First-principles data

Crystal; Symmetry; System; Theory; Remark; Result
hexagonal Cr1 Ni1 Sb2; No. 194; using the NiWSb2 cell parameters; SCAN; -; "near-Fermi-level density of states (DOS, window half-width ≈ 0.2 eV) 0.534 states/eV per atom; spin polarization near the Fermi level -19.32 %; maximum local spin moment 3.482 Bohr magnetons"
cubic Al1 Au1 Cu2; No. 216; -; GGA-PBEsol; -; "near-Fermi-level density of states (DOS, window half-width ≈ 0.2 eV) 0.260 states/eV per atom; average Fermi velocity 12.29 10⁵ m/s; energy relative to the P4/mmm phase 10.87 meV/atom"
monoclinic Ge2 Si4 Ta3; No. 5; using the V3Si4Ge2 cell parameters; GGA-PBEsol; -; near-Fermi-level density of states (DOS, window half-width ≈ 0.2 eV) 0.359 states/eV per atom
hexagonal zirconium digermanide; No. 180; -; LDA (VWN); -; near-Fermi-level density of states (DOS, window half-width ≈ 0.2 eV) 0.421 states/eV per atom
tetragonal K1 Ni2 Se2; No. 139; -; DFT-LDA; -; near-Fermi-level density of states (DOS, window half-width ≈ 0.2 eV) 1.075 states/eV per atom
monoclinic Mo5 Ru1; No. 12; -; r²SCAN; -; near-Fermi-level density of states (DOS, window half-width ≈ 0.2 eV) 0.732 states/eV per atom
tetragonal Al3 Mo2; No. 139; 1.5 GPa; GGA-PBEsol; -; near-Fermi-level density of states (DOS, window half-width ≈ 0.2 eV) 0.532 states/eV per atom
tetragonal C3 Si5; No. 115; 3 GPa; TPSS; doubtful; near-Fermi-level density of states (DOS, window half-width ≈ 0.2 eV) 0.235 states/eV per atom
hexagonal Ga1 N1 Ti2; No. 194; -0.8% [1-100] uniaxial strain; r²SCAN; -; "near-Fermi-level density of states (DOS, window half-width ≈ 0.2 eV) 0.396 states/eV per atom; total energy per atom referenced to zero strain 0.746 meV/atom; uniaxial stress (+ tensile, − compressive) -2.370 GPa"
orthorhombic chromium monoboride; No. 63; -; DFT-LDA; -; "near-Fermi-level density of states (DOS, window half-width ≈ 0.2 eV) 0.678 states/eV per atom; average Fermi velocity 3.379 10⁵ m/s"
hexagonal Co2 Cu3 Zr3; No. 189; -2.25% [0001] uniaxial strain; MS-PBEl; -; near-Fermi-level density of states (DOS, window half-width ≈ 0.2 eV) 0.817 states/eV per atom
tetragonal As1 Te1 U1; No. 129; -; r²SCAN; -; "near-Fermi-level density of states (DOS, window half-width ≈ 0.2 eV) 0.971 states/eV per atom; spin polarization near the Fermi level 85.40 %; shear modulus (VRH average) 39.74 GPa; modulus of elasticity (Hill average) 100.2 GPa; elastic stiffness constant C11 124.5 GPa; elastic stiffness constant C12 49.78 GPa"
B2 nickel titanium; No. 221; -; DFT-LDA; -; "near-Fermi-level density of states (DOS, window half-width ≈ 0.2 eV) 1.373 states/eV per atom; average Fermi velocity 3.501 10⁵ m/s"
V2Al; I4/mcm; -; HSEsol; -; "near-Fermi-level density of states (DOS, window half-width ≈ 0.2 eV) 0.334 states/eV per atom; spin polarization near the Fermi level 14.71 %; maximum local spin moment 0.491 Bohr magnetons"
trigonal Al1 Au6 La2; No. 164; -; optB88-vdW; doubtful; near-Fermi-level density of states (DOS, window half-width ≈ 0.2 eV) 0.433 states/eV per atom
tetragonal Ru1 W2; No. 139; -; GGA-PBEsol; -; "near-Fermi-level density of states (DOS, window half-width ≈ 0.2 eV) 1.104 states/eV per atom; average Fermi velocity 4.307 10⁵ m/s"
Y2NiZn; P21/m; +0.8% uniaxial strain along [001]; mBEEF; -; near-Fermi-level density of states (DOS, window half-width ≈ 0.2 eV) 0.866 states/eV per atom
cubic nickel dioxide; No. 225; -; rev-vdW-DF2; -; "near-Fermi-level density of states (DOS, window half-width ≈ 0.2 eV) 0.817 states/eV per atom; average Fermi velocity 2.499 10⁵ m/s; energy relative to the P-3m1 phase 426.1 meV/atom"
monoclinic Hg1 Pb2 Se3 Sn1 Te1; No. 6; 6 GPa; SCAN; -; near-Fermi-level density of states (DOS, window half-width ≈ 0.2 eV) 0.191 states/eV per atom
hexagonal Co7 Mn1; No. 187; -; SCAN+rVV10; -; "near-Fermi-level density of states (DOS, window half-width ≈ 0.2 eV) 0.891 states/eV per atom; spin polarization near the Fermi level -63.27 %; maximum local spin moment 3.153 Bohr magnetons"
tetragonal Ag3 Pt1; No. 139; using the PtZn3 cell parameters; r²SCAN; -; "near-Fermi-level density of states (DOS, window half-width ≈ 0.2 eV) 0.256 states/eV per atom; average Fermi velocity 10.23 10⁵ m/s; shear modulus (VRH average) 71.33 GPa; modulus of elasticity (Hill average) 199.8 GPa; elastic stiffness constant C11 388.4 GPa; elastic stiffness constant C12 357.0 GPa"
trigonal Ti4 W5; No. 164; (10-10) plane strained biaxially by +2%, remaining dimensions unchanged; HSE03; -; "near-Fermi-level density of states (DOS, window half-width ≈ 0.2 eV) 1.023 states/eV per atom; total energy per atom referenced to zero strain 17.30 meV/atom; mean biaxial stress (tension positive) 8.208 GPa"
tetragonal Co2 Mn1 Tl3; No. 123; -; AM05; -; "near-Fermi-level density of states (DOS, window half-width ≈ 0.2 eV) 0.968 states/eV per atom; spin polarization near the Fermi level -35.40 %; maximum local spin moment 3.362 Bohr magnetons"
tetragonal Fe1 Mn3 Si4 Y2; No. 115; -; GGA-PBEsol; -; "near-Fermi-level density of states (DOS, window half-width ≈ 0.2 eV) 0.496 states/eV per atom; spin polarization near the Fermi level -12.91 %; maximum local spin moment 1.980 Bohr magnetons"
tetragonal Hf5 Ir4 Mo1; No. 123; -; optB88-vdW; -; near-Fermi-level density of states (DOS, window half-width ≈ 0.2 eV) 0.616 states/eV per atom
orthorhombic Fe1 Nb8; No. 69; 4 GPa; r²SCAN+rVV10; -; near-Fermi-level density of states (DOS, window half-width ≈ 0.2 eV) 0.948 states/eV per atom
Re1 S3 Se1 W1; -; 2D slab; r²SCAN+rVV10; -; near-Fermi-level density of states (DOS, window half-width ≈ 0.2 eV) 0.467 states/eV per atom
NbPt2Al; Fm-3m; -; BLYP; -; "near-Fermi-level density of states (DOS, window half-width ≈ 0.2 eV) 0.787 states/eV per atom; average Fermi velocity 4.323 10⁵ m/s"
trigonal N2 Te1 Zr2; No. 164; -; HSE; -; near-Fermi-level density of states (DOS, window half-width ≈ 0.2 eV) 0.075 states/eV per atom
trigonal Mo1 Nb1 Te6 W1; No. 156; -; rev-vdW-DF2; -; near-Fermi-level density of states (DOS, window half-width ≈ 0.2 eV) 0.403 states/eV per atom
monoclinic Ag1 Pd5; No. 12; -; HSE; -; near-Fermi-level density of states (DOS, window half-width ≈ 0.2 eV) 0.926 states/eV per atom
monoclinic Cd3 Se2 Sn2 Te3; No. 12; -; r²SCAN; -; "near-Fermi-level density of states (DOS, window half-width ≈ 0.2 eV) 0.078 states/eV per atom; shear modulus (VRH average) 21.82 GPa; modulus of elasticity (Hill average) 55.53 GPa; Poisson's ratio from the Hill-averaged bulk and shear moduli 0.272; longitudinal sound velocity vl (polycrystalline) 3.242 km s⁻¹; shear sound speed (polycrystalline) 1.813 km s⁻¹"